Simulation summary

PBEsol on r²SCAN+rVV10 geometries run on Pca2_1 Hf₀.₅Zr₀.₅O₂ (001) slab in vacuum (6 cation layers), alternating hafnium and zirconium planes, polar c axis, 1 H₂O taken up for every 26 Å² of each face, faces designated by the polarization as cut (remark: not checked against measurements; the film left that phase as it relaxed, and what it became depends on the search) finished: surface excess energy per unit area relative to the parent crystal and gaseous H₂O at 0 K, averaged over both sides = 0.488 J m⁻², energy with respect to the bulk monoclinic (P21/c) phase and isolated H₂O at 0 K = 190.1 meV per cation
HSE06 on r²SCAN+rVV10 geometries run on t-HfO₂ (110) slab in vacuum (P42/nmc, 3 cation layers), indices defined for lattice constants 3.6, 3.6, 5.2 Å, nothing adsorbed (remark: not checked against measurements; the film left that phase as it relaxed, and what it became depends on the search) finished: slab energy in excess of the bulk crystal divided by the total area of both surfaces = 1.200 J m⁻², relative energy with the bulk monoclinic (P21/c) phase set to zero = 804.1 meV per cation, absolute vacuum-level difference between the two surfaces = 0.01 eV
LDA on r²SCAN+rVV10 geometries run on Pca2_1 ZrO₂ (111) slab in vacuum (2 cation layers), polar along c, each face carrying 4 H₂O per 46 Å² surface cell (remark: not checked against measurements; includes the effect of the field from its faces' net charge) finished: surface excess energy per unit area relative to the parent crystal and gaseous H₂O at 0 K, averaged over both sides = -0.669 J m⁻², energy with respect to the bulk monoclinic (P21/c) phase and isolated H₂O at 0 K = -437.7 meV per cation